Calculated properties

With one-shot HSE06 on r2SCAN+rVV10 orbitals and geometries, we obtain for a Pca2_1 ZrO2 (111) slab in vacuum (6 cation layers) (P along c, +P face capped with 1 OH⁻ and −P face with 1 H⁺, 1 Sr substituting Zr plus 1 O vacancy per 46 Å² cell, dopants in the top cation layer of the +P face) (remark: not checked against measurements; includes a lasting rearrangement of the host) a solution energy E_sol referenced to NaCl-type SrO and monoclinic ZrO2 of -1.905 eV per Sr.